| crystal | symmetry | case | theory | remark | result |
|---|---|---|---|---|---|
| cubic Mo3Al | Pm-3n, #223 | vacancy-mediated migration of Ta, on Mo's site, paired with a vacancy of Mo | DFT-r2SCAN | - | Bader charge of Ta in the lowest-energy configuration 0.52 e; Ta magnetic moment in the lowest-energy configuration 0 μ_B; ΔV_rel (ground state) -1.9 Å3; shortest Ta–Mo interatomic distance in the most stable configuration 2.60 angstrom; shortest Ta–Al interatomic distance in the most stable configuration 2.73 angstrom |
| amorphous Ta2O5 with 4.7 OH per nm² | - | surface Ta atom (bonded to 5 O, and to O of the adsorbate; 1.9 Å below the adsorbate-free surface's top heavy atom) beside reacted acetic acid (split into C2H3O2 (on Ta) and H (on O)), coverage 0.79 per nm² | r²SCAN on r²SCAN+rVV10 geometries | one small patch, and a learned potential made the glass; the surface is metastable, as it has a lower form; other products may be lower | Bader effective charge of tantalum in the ground state 2.97 e; Bader atomic charge q(Ta) in the core-hole final state, hole charge counted 2.85 e |
| adsorbate-free Ta(110) | - | surface Ta atom (bonded to 2 H and 10 Ta, and to 2 C of the adsorbate; 0.2 Å above the adsorbate-free surface's top heavy atom) beside reacted MgCp2 (split into C10H8Mg (on Ta) and 2 × H (on Ta)), coverage 0.81 per nm² | r²SCAN on r²SCAN+rVV10 geometries | other products may be lower | Bader effective charge of tantalum in the ground state 0.62 e; Bader atomic charge q(Ta) in the core-hole final state, hole charge counted -0.07 e |
| bare θ-TaN(0001), ending in Ta | - | surface Ta atom (bonded to 3 N, and to O and 2 C of the adsorbate; 0.1 Å above the adsorbate-free surface's top heavy atom) beside reacted Mo(CO)6 (split into C5MoO5 (on Ta) and CO (on Ta)), coverage 1.12 per nm² | r²SCAN on r²SCAN+rVV10 geometries | the surface is metastable, as it has a lower form; other products may be lower | Bader effective charge of tantalum in the ground state 1.50 e; Bader atomic charge q(Ta) in the core-hole final state, hole charge counted 0.99 e |
| TiSi | Pnma | Ta on Ti's site | DFT-r2SCAN | - | QTAIM atomic charge q(Ta) 0.88 e; magnetic moment on the Ta atom 0 μ_B; Ω_rel 0.4 Å3; shortest Ta-Si interatomic distance 2.58 angstrom; shortest Ta-Ti interatomic distance 3.17 angstrom |
| tetragonal TiAlN2 | I41/amd, #141 | Ta replacing Al (TaAl), an ordered alloy | DFT-r2SCAN | - | QTAIM atomic charge q(Ta) 1.96 e; magnetic moment on the Ta atom 0 μ_B; Ω_rel 4.8 Å3; shortest Ta-N interatomic distance 2.10 angstrom |
| Ta on Ni's site in amorphous Ni55W45 | - | mean over sites | DFT-r2SCAN | a learned potential made the glass | electrons lost by Ta according to Bader charge analysis 1.01 e; VB(Ta) 13.2 Å3; magnetic moment on Ta 0 μ_B; nearest-neighbour distance from Ta 2.43 angstrom |
| hexagonal vanadium mononitride | P-6m2, #187 | migration of the Ta interstitial | DFT-r2SCAN | - | Bader charge of Ta in the lowest-energy configuration 1.95 e; Ta magnetic moment in the lowest-energy configuration 0 μ_B; ΔV_rel (ground state) 24.5 Å3; shortest Ta–N interatomic distance in the most stable configuration 2.08 angstrom; shortest Ta–V interatomic distance in the most stable configuration 2.68 angstrom |